Calculated properties

amorphous indium gallium zinc oxide with an atomic ratio of In:Ga:Zn = 1:4:1, Ga atom (bonded to 5 O; to 6 O without the defect; 2.41 Å from the defect) at an O vacancy holding one H (charge -1; as H on metal; the missing O was bonded to 3 Ga; nearest metals Ga at 1.5 Å, Ga at 2.1 Å, Ga at 2.4 Å, Ga at 3.7 Å and Ga at 3.8 Å) / LAK on r2SCAN geometries (remark: such values missed their lab check; a learned potential made the glass; metals trap two of the electrons, and in HSE06 such forms are almost never as stable as charge +1) / ⁷¹Ga C_Q 17.7 MHz
indium gallium oxide (amorphous, 1 In per 2 Ga), Ga atom (bonded to 4 O; 2.52 Å from the defect) at an O vacancy holding two H (charge +2; as one H on metal and a hydroxyl; the missing O was bonded to 2 Ga; nearest metals Ga at 1.8 Å, Ga at 2.0 Å, Ga at 2.7 Å, In at 3.3 Å and In at 3.5 Å) / HSE06 on r2SCAN geometries (remark: such values missed their lab check; a learned potential made the glass) / ⁷¹Ga C_Q -20.6 MHz
amorphous In-Ga oxide (In:Ga = 2:1), Ga atom (bonded to 4 O at 1.85 to 1.96 Å), defect-free, quenched sample 8 / LAK on r2SCAN geometries (remark: such values missed their lab check; a learned potential made the glass) / ⁷¹Ga C_Q 17.5 MHz
indium gallium oxide (amorphous, 1 In per 5 Ga), Ga atom (bonded to 4 O at 1.83 to 1.92 Å), no defects, quench #4 / LAK on r2SCAN geometries (remark: such values missed their lab check; a learned potential made the glass) / ⁷¹Ga C_Q 27.0 MHz
amorphous Ga-Zn oxide (Ga:Zn = 1:1), Ga atom (bonded to 4 O; 3.60 Å from the defect) at interstitial H (charge -1; as a hydroxyl; nearest metals Zn at 2.4 Å, Zn at 2.5 Å, Ga at 2.6 Å, Ga at 2.8 Å and Zn at 3.0 Å) / LAK on r2SCAN geometries (remark: such values missed their lab check; a learned potential made the glass; metals trap two of the electrons; includes a lasting rearrangement of the glass) / ⁷¹Ga C_Q -16.2 MHz
amorphous indium gallium zinc oxide with an atomic ratio of In:Ga:Zn = 3:1:2, Ga atom (bonded to 4 O; 2.86 Å from the defect) at an O vacancy (charge 0; the missing O was bonded to 3 In and 1 Ga; nearest metals In at 1.9 Å, In at 2.1 Å, In at 2.3 Å, Ga at 2.9 Å and Zn at 3.3 Å) / LAK on r2SCAN geometries (remark: such values missed their lab check; a learned potential made the glass) / ⁷¹Ga C_Q 27.9 MHz
glassy Ga2O3, Ga atom (bonded to 5 O; 3.41 Å from the defect) at interstitial H (charge -1; as a hydroxyl; nearest metals Ga at 2.4 Å, Ga at 2.5 Å, Ga at 2.6 Å, Ga at 2.6 Å and Ga at 2.9 Å) / HSE06 on r2SCAN geometries (remark: such values missed their lab check; a learned potential made the glass; metals trap two of the electrons; includes a lasting rearrangement of the glass; the sign means little, as η is near 1) / ⁷¹Ga C_Q -16.0 MHz
amorphous Ga-Zn oxide (Ga:Zn = 5:1), Ga atom (bonded to 4 O and 1 H; to 5 O without the defect; 1.79 Å from the defect) at an O vacancy holding two H (charge +2; as one H on metal and a hydroxyl; the missing O was bonded to 3 Ga; nearest metals Ga at 1.9 Å, Ga at 2.0 Å, Ga at 2.1 Å, Zn at 3.0 Å and Ga at 3.1 Å) / HSE06 on r2SCAN geometries (remark: such values missed their lab check; a learned potential made the glass; the sign means little, as η is near 1) / ⁷¹Ga C_Q -33.9 MHz
amorphous Ga-Zn oxide (Ga:Zn = 2:1), Ga atom (bonded to 4 O; 3.70 Å from the defect) at an O vacancy holding one H (charge -1; as H on metal; the missing O was bonded to 3 Ga; nearest metals Ga at 1.6 Å, Ga at 1.7 Å, Ga at 2.2 Å, Zn at 3.3 Å and Ga at 3.5 Å) / DFT-r2SCAN (remark: such values missed their lab check; a learned potential made the glass; metals trap two of the electrons) / ⁷¹Ga C_Q 19.9 MHz / quadrupolar asymmetry 0.39
low-density a-InGaZnO4 (ρ = 5.24 g/cm³), Ga atom (bonded to 4 O; 3.78 Å from the defect) at an O vacancy with one H 3.1 Å away (charge -1; as H on metal; the missing O was bonded to 1 In, 2 Ga and 1 Zn; the metals nearest to the vacant site are Zn at 1.6 Å, In at 2.0 Å, Ga at 2.3 Å, In at 3.2 Å and Ga at 3.4 Å) / HSE06 on r2SCAN geometries (remark: such values missed their lab check; a learned potential made the glass; it may ionize in a larger cell; metals trap two of the electrons, and in HSE06 such forms are almost never as stable as charge +1) / ⁷¹Ga C_Q 14.2 MHz
amorphous In-Ga oxide (In:Ga = 3:1), Ga atom (neighbours O at 1.86, 1.87, 1.97 and 2.01 Å; H at 1.69 Å; nearest metal In at 3.19 Å; 1.69 Å from the defect) at an O vacancy holding one H (charge +1; as H on metal; the missing O was bonded to 3 In and 1 Ga; nearest metals Ga at 1.8 Å, In at 2.2 Å, In at 2.3 Å, In at 2.8 Å and Ga at 3.4 Å) / HSE06 on r2SCAN geometries (remark: such values missed their lab check; a learned potential made the glass) / ⁷¹Ga C_Q -18.7 MHz / quadrupolar asymmetry 0.87
amorphous indium gallium zinc oxide with an atomic ratio of In:Ga:Zn = 4:1:1, Ga atom (bonded to 4 O; 2.81 Å from the defect) at interstitial H (charge +1; as a hydroxyl; nearest metals In at 2.4 Å, In at 2.6 Å, In at 2.7 Å, Ga at 2.8 Å and Ga at 2.8 Å) / LAK on r2SCAN geometries (remark: such values missed their lab check; a learned potential made the glass; includes a lasting rearrangement of the glass) / ⁷¹Ga C_Q -29.6 MHz
amorphous indium gallium zinc oxide with an atomic ratio of In:Ga:Zn = 1:1:2, Ga atom (bonded to 4 O; 3.59 Å from the defect) at interstitial H (charge -1; as H on metal; nearest metals Zn at 1.7 Å, In at 2.0 Å, In at 2.8 Å, Zn at 3.1 Å and Ga at 3.4 Å) / DFT-r2SCAN (remark: such values missed their lab check; a learned potential made the glass; usually not the lowest form at this charge) / ⁷¹Ga C_Q -17.8 MHz / quadrupolar asymmetry 0.58
gallium zinc oxide (amorphous, 1 Ga per 5 Zn), Ga atom (bonded to 4 O; 3.07 Å from the defect) at an O vacancy with one H 2.6 Å away (charge -1; as H on metal; the missing O was bonded to 1 Ga and 2 Zn; the metals nearest to the vacant site are Zn at 1.4 Å, Zn at 1.5 Å, Zn at 1.8 Å, Ga at 2.5 Å and Zn at 2.9 Å) / LAK on r2SCAN geometries (remark: such values missed their lab check; a learned potential made the glass; it may ionize in a larger cell; metals trap two of the electrons, and in HSE06 such forms are almost never as stable as charge +1) / ⁷¹Ga C_Q 9.4 MHz
amorphous indium gallium zinc oxide with an atomic ratio of In:Ga:Zn = 2:3:1, Ga atom (bonded to 4 O; 2.47 Å from the defect) at an O vacancy holding two H (charge +2; as one H on metal and a hydroxyl; the missing O was bonded to 1 In and 2 Ga; nearest metals Ga at 1.8 Å, In at 2.2 Å, Ga at 2.5 Å, Ga at 3.4 Å and Ga at 3.8 Å) / LAK on r2SCAN geometries (remark: such values missed their lab check; a learned potential made the glass) / ⁷¹Ga C_Q 24.4 MHz
indium gallium oxide (amorphous, 1 In per 1 Ga), Ga atom (bonded to 4 O; 2.67 Å from the defect) at interstitial H (charge +1; as a hydroxyl; nearest metals Ga at 2.4 Å, Ga at 2.7 Å, In at 2.8 Å, In at 2.8 Å and In at 2.8 Å) / DFT-r2SCAN (remark: such values missed their lab check; a learned potential made the glass) / ⁷¹Ga C_Q 22.0 MHz / quadrupolar asymmetry 0.73
amorphous indium gallium zinc oxide with an atomic ratio of In:Ga:Zn = 4:2:3, Ga atom (bonded to 4 O; 3.23 Å from the defect) at an O vacancy (charge +2; the missing O was bonded to 1 In, 1 Ga and 1 Zn; nearest metals In at 2.3 Å, Zn at 2.7 Å, Zn at 2.7 Å, Ga at 3.2 Å and Ga at 3.4 Å) / LAK on r2SCAN geometries (remark: such values missed their lab check; a learned potential made the glass; includes a lasting rearrangement of the glass) / ⁷¹Ga C_Q -21.3 MHz